Simulation summary

According to DFT (r2SCAN), La6Al2CO [No. 225] (remark: doubtful: the cell and its end members may not have kept one structure) has an enthalpy of mixing ΔH_mix from the Pm-3m end members La3AlC and La3AlO of -41.68 meV/atom.